Computed values

With r2SCAN+rVV10, we obtain for Cd at the Zn position (site 3 of 3) in Sr2Pd4Zn5 (Fmmm, #69) (1-in-15 replacement) a substitution energy E_sub of 0.4 eV.
Calculations on Ga at the Zn position (site 3 of 3) in MgZn3O4 (Cc, #9) (1-in-12 replacement) with DFT (r2SCAN) yield a substitution energy E_sub of 0.2 eV.
Calculations on Ga at the Au position (next to 2 In, 4 Mg and 3 Y) in Mg2Y3Au3In (Cm, #8) (1-in-9 replacement) with PET-OMat-S (machine-learned potential) yield a substitution energy E_sub of 0.8 eV.
With DFT (r2SCAN), we obtain for Mg at the Si position (site 3 of 4) in SiGe (R3, #146) (1-in-24 replacement) a substitution energy E_sub of 1.7 eV.
With hybrid DFT (HSE06), we obtain for Fe at the Ir position (next to 6 Ir, 2 Ru and 5 Si) in RuIr3Si2 (Pmc21, #26) (1-in-12 replacement) (remark: doubtful) a substitution energy E_sub of 0.6 eV.
With r2SCAN+D3(BJ)-ATM, we obtain for Ta at the Zr position (site 1 of 2) in Zr4ZnGaC2 (P-6m2, #187) (1-in-16 replacement) a substitution energy E_sub of 0.1 eV.
With r2SCAN+rVV10, we obtain for Te at the I position in Na2TcI6 (R-3, #148) (1-in-24 replacement) a substitution energy E_sub of 0.9 eV.
Calculations on Ga substituting for Zn in BaLaAu2Zn2 (P-3m1) (1 in 8) with PET-MAD-S 1.6 (machine-learned potential) yield a substitution energy E_sub of -0.5 eV.
Calculations on Ir at the Sb position (5-fold site) in Sb2AsS2 (C2/m, #12) (1-in-12 replacement) with r2SCAN+rVV10+SOC yield a substitution energy E_sub of 0.7 eV.
With DFT (PBEsol), we obtain for B at the N position (site 2 of 3) in Ti2W3N5 (P-6m2, #187) (1-in-20 replacement) a substitution energy E_sub of 1.9 eV.
With DFT (PBEsol), we obtain for As at the Sn position (site 5 of 6) in Sn3Ge3Si (Cm, #8) (1-in-18 replacement) a substitution energy E_sub of 0.5 eV.
With MACE-MPA-0 (machine-learned potential), we obtain for Bi substituting for Te (next to 2 Cd and 2 Zn) in CdZn3Te4 (P-4m2) (1 in 16) a substitution energy E_sub of 1.4 eV.
Calculations on F at the O position (site 2 of 4) in CaTiGe2O7 (C2, #5) (1-in-21 replacement) with hybrid DFT (HSE06) (remark: doubtful: it includes the strain energy of another functional's geometry) yield a substitution energy E_sub of 0.3 eV.
With DFT (PBEsol), we obtain for Cr at the Mn position in L21 MnRh2Al (1-in-8 replacement) a substitution energy E_sub of 0.5 eV.
Calculations on Pb at the Sn position in TlSnGaF6 (P3, #143) (1-in-6 replacement) with DFT-LDA (remark: doubtful: it includes the strain energy of another functional's geometry) yield a substitution energy E_sub of -0.4 eV.
With DFT (r2SCAN), we obtain for Si substituting for Sn (site 2 of 3) in Sn3Ge2 (F222) (1 in 18) a substitution energy E_sub of 0.2 eV.
With hybrid DFT (HSE06), we obtain for Mg at the Bi position in a sheet of Bi2In2Sb2Te9 (1-in-4 replacement) (remark: doubtful: it includes the strain energy of another functional's geometry) a substitution energy E_sub of -0.8 eV.
Calculations on Ga at the Hg position in Cd2Hg2SeTe3 (P-4m2, #115) (1-in-8 replacement) with r2SCAN+D3(BJ)-ATM (remark: doubtful: it includes the strain energy of another functional's geometry) yield a substitution energy E_sub of 0.2 eV.
With MACE-MPA-0 (machine-learned potential), we obtain for Al at the Sn position (12-fold site) in Y2Sn3Sb (I41/amd, #141) (1-in-12 replacement) a substitution energy E_sub of 0.6 eV.
With PET-OMat-S (machine-learned potential), we obtain for N at the C position in gamma-MoC (P-6m2, #187) (1-in-18 replacement) a substitution energy E_sub of -1.0 eV.
Calculations on Sn at the Al position in TiMn2Al (Fm-3m, #225) (1-in-8 replacement) with DFT (PBEsol) yield a substitution energy E_sub of 0.6 eV.
With r2SCAN+rVV10, we obtain for C at the P position (site 4 of 5) in In5GaP5As (P3m1, #156) (1-in-20 replacement) a substitution energy E_sub of 3.2 eV.
With MS0, we obtain for In at the Zn position in SrZnOTe (P21, #4) (1-in-8 replacement) (remark: doubtful: it includes the strain energy of another functional's geometry) a substitution energy E_sub of 1.2 eV.
Calculations on Co at the Mg position in Mg2PN3 (Cmc21, #36) (1-in-12 replacement) with r2SCAN+rVV10 yield a substitution energy E_sub of 2.8 eV.